Calculated properties

At the r2SCAN+rVV10 level, Ir₂Co₃Cr₃ [P-6m2, no. 187] shows a formation energy of 0.14 eV per atom.
According to r²SCAN, alpha-quartz-type CO₂ has a formation energy of -0.84 eV per atom.